{"formula": "MoNb2Zr", "sg": "No. 71", "xc": "DFT (r2SCAN)", "reflection dip wavelength λ_dip [nm]": 440, "reflectance R(λ_dip) [%]": 54}